monoclinic SnZrS₃Se in No. 12, lead dopant on a tin site (next to 4 S and 2 Se), 1-in-4 replacement by r²SCAN → unit-cell parameter a 12.84 angstrom, b 7.520 angstrom, lattice constant c 7.508 angstrom, mean dopant-site bond length (CN = 6) 2.762 angstrom, atomic volume change ΔΩ/Ω_0 1.874 %
A15 niobium stannide in No. 223, sodium dopant on a tin site, 25% Na substitution by r²SCAN → unit-cell parameter a 5.312 angstrom, mean dopant-site bond length (CN = 12) 3.022 angstrom, atomic volume change ΔΩ/Ω_0 0.416 %